Calculated properties

monoclinic GeTcO4 [#13] | r2SCAN meta-GGA | calculated band gap 1.51 eV
Sn2GeO4 [P21/c] | r²SCAN+rVV10 | calculated band gap 2.01 eV